Simulation summary

Crystal & Space group & Case & Theory & Remark & Calculated energy gap [eV] & experiment \\
\hline
WMo3N4 & P-3m1 & +2% biaxial strain in the (0001) plane, other dimensions held & DFT-PBEsol & - & 0.00 & - \\
TaCrC2 & R-3m & - & DFT-PBE & - & 0.00 & - \\
PtReS4 & P2/m, #10 & 1 GPa & DFT-PBE & - & 0.00 & - \\
HfO6SnSr2 & P4/mmm, #123 & - & WC & - & 2.68 & - \\
Hf2ZrGeO8 & Amm2 & - & HSE06@PBE & - & 4.02 & - \\
CCrN2Nb2 & Imm2, #44 & - & DFT (LDA) & - & 0.00 & - \\
GeSi6Sn & Pm, #6 & - & GW (G0W0@PBE) & doubtful: the step to a band edge, which was taken from another method's bands, may not hold here & 0.67 & - \\
GeIn2O7Si & Cm, #8 & -0.8% (100) biaxial strain & HSE06@PBE & - & 4.31 & - \\
LuInTa2O8 & P2 & -1.5% biaxial strain in the (001) plane & DFT-PBEsol & - & 3.57 & - \\
InGaP2 & P3m1 & - & HSE06@PBE & - & 1.34 & Ga0.5In0.5P (alloy, F-43m): band gap = 1.9 eV (298 K, direct, random alloy (disordered Ga/In)) \\
hcp Cd & P6_3/mmc, #194 & -1.5% (10-10) biaxial strain & DFT-PBEsol & - & 0.00 & unstrained Cd (P63/mmc): band gap = 0 eV (a metal, no gap) \\
Ta3NbO10 & Pmm2 & +2% biaxial strain in the (100) plane & PBE0@PBE & - & 4.30 & - \\
rock-salt BaO & Fm-3m, #225 & - & GW (G0W0@PBE) & - & 3.09 & band gap = 4.2 eV (single crystal) \\
Se4VW & P-6m2, #187 & in the WVS4 lattice & DFT (LDA) & - & 0.00 & - \\
AsFHg2 & P-6m2, #187 & -0.75% (0001) biaxial strain & DFT-PBE & - & 0.00 & - \\
HfO8Zr3 & Pmm2, #25 & - & PW91 & - & 4.13 & - \\
AgI & F-43m & +1.5% biaxial strain in the (001) plane & GW (G0W0@PBE) & - & 2.30 & unstrained AgI (zincblende, F-43m): band gap = 2.8 eV \\
AlAsInP & Pmm2, #25 & - & WC & - & 1.01 & - \\
SnPbO2 & Cmc21 & - & GW (G0W0@PBE) & - & 1.67 & - \\
CPb3 & Pm, #6 & under uniaxial strain of -2.4% in the [100] direction & DFT-PBEsol & - & 0.00 & - \\
MnS & P6_3/mmc, #194 & under uniaxial strain of -2.4% in the [0001] direction & DFT-PBE & - & 0.00 & - \\
Ni7PtSi8 & Cm, #8 & under uniaxial strain of -3% in the [010] direction & DFT-PBE & - & 0.00 & - \\
AlGa2O6Sc & R3, #146 & R3 site ordering, fraction of unlike pairs = 12% & DFT (LDA) & - & 3.84 & - \\
AlB2Ga2N5 & Imm2, #44 & -3.6% (001) biaxial strain & DFT (LDA) & - & 2.54 & - \\